First-principles data

Rb<sub>2</sub>CoF<sub>4</sub> (space group No. 139) was studied in PBEsol+DMFT, where its largest lasting moment of a d shell in the paramagnet equals 2.931 μB and its largest instantaneous moment of a d shell equals 2.942 μB.

Within PBEsol+DMFT, LaFeCuAl<sub>5</sub> (space group No. 5) is found to have a largest lasting moment of a d shell in the paramagnet of 0.534 μB, a largest instantaneous moment of a d shell of 1.736 μB and a mass enhancement of the quasiparticles of 1.374.

Within PBEsol+DMFT, the (010) surface of Na<sub>2</sub>TiNi<sub>2</sub>S<sub>4</sub> (space group No. 12) (3.5 Å film) is found to have a largest lasting moment of a d shell in the paramagnet of 0.977 μB and a largest instantaneous moment of a d shell of 1.499 μB.

Within PBEsol+DMFT, Ti<sub>2</sub>TaCo<sub>8</sub>Al (space group No. 25) is found to have a largest lasting moment of a d shell in the paramagnet of 0.319 μB and a largest instantaneous moment of a d shell of 1.628 μB.

Sc<sub>2</sub>CoRh<sub>3</sub>Sn<sub>2</sub> (space group No. 69) was studied in PBEsol+DMFT, where its largest lasting moment of a d shell in the paramagnet equals 0.369 μB and its largest instantaneous moment of a d shell equals 1.448 μB.

A neutral Ni vacancy in NiSe (space group P-3m1) (36-atom cell) was studied in PBEsol+DMFT, where its largest lasting moment of a d shell in the paramagnet equals 0.116 μB and its largest instantaneous moment of a d shell equals 1.092 μB.

The (010) surface of HfTiMo<sub>2</sub>N<sub>4</sub> (space group No. 12) (4.3 Å film) was studied in PBEsol+DMFT, where its largest lasting moment of a d shell in the paramagnet equals 0.261 μB, its largest instantaneous moment of a d shell equals 1.759 μB and its mass enhancement of the quasiparticles equals 1.260.

Within PBEsol+DMFT, Ni<sub>2</sub>AuZn (space group No. 59) is found to have a largest lasting moment of a d shell in the paramagnet of 0.186 μB, a largest instantaneous moment of a d shell of 0.967 μB and a mass enhancement of the quasiparticles of 1.767.